Computed values

PBE+D3(BJ) run on Sn2S3Se (Pmc21), +2.4% uniaxial strain along [010] finished: strain energy Es = 4.180 meV/atom, σ_uniaxial (tensile > 0) = 2.414 GPa
PBE run on ScCu3Al2O6 (C2/m) finished: electron effective mass = 0.68 m_0
PET-OMat-S+D3(BJ) (machine-learned potential) run on Sn4Ge2HfSiO16 (Fmmm), +3.6% shear strain between [001] and [010] finished: strain energy Es = 2.272 meV/atom, shearing stress (τ) = 1.771 GPa
rev-vdW-DF2 run on Mg2PCl (R3m) finished: calculated electronic band gap = 0.20 eV